In<sub>3</sub>GaN<sub>4</sub> (010) [Cm], 3.4 Å thick film / PET-OMat-S (machine-learned potential) / specific surface energy: 1.01 J m-2
4H-elemental silver (0001) [P6<sub>3</sub>/mmc], 4.7 Å thick film / DFT-PBEsol / specific surface energy: 1.00 J m-2 [experimental value: Ag (Fm-3m): mean surface energy = 1.14 J/m² (crystal-vapour)]
TiW<sub>2</sub> [C2/m] / r2SCAN+SOC (remark: doubtful: it includes the strain energy of another functional's geometry) / enthalpy of formation: -0.04 eV/atom
Pd3PtTe4 [P-3m1], (10-10) surface, 10.8 Å film / DFT-PBE (remark: doubtful: it includes the strain energy of another functional's geometry) / specific surface energy: 0.39 J m-2
GeBi2Se2Te2 [R3m] / r2SCAN+rVV10 (remark: doubtful: the gap is so narrow that the bands may be inverted) / directionally averaged hole effective mass (harmonic mean): 0.150 m_e
Al<sub>6</sub>P<sub>2</sub>AsSb<sub>3</sub> [Pmm2], neutral missing P atom (site 2 of 2), 48-site supercell / DFT-PBEsol / average outward relaxation of the first-neighbor shell around the defect: -0.225 angstrom / maximum host-atom displacement: 0.382 angstrom
WMoS<sub>2</sub>Se<sub>2</sub> [P-6m2], Mo-site Fe, 11.1% Fe doping / DFT (LDA) / total spin moment per cell: 1.999 μ_B / largest local spin magnetic moment μ<sub>spin</sub>: 1.334 μ_B
SnGeSe<sub>2</sub> [Pmc2<sub>1</sub>] / HSE06@PBE / calculated E<sub>g</sub>: 1.10 eV